Within PET-OMAD-S (machine-learned potential), ZrPt7 in Fm-3m is found to have a lowest optical phonon at the zone centre (negative if imaginary) of 83.46 cm⁻¹.